At the revTPSS level, Ba2SrCaS4 [P2/m] (remark: doubtful: it includes the strain energy of another functional's geometry) shows a formation energy of -2.21 eV/atom.
According to DFT-r2SCAN, Ta3Ir6CuAu2 [Immm] has a formation energy of -0.40 eV/atom.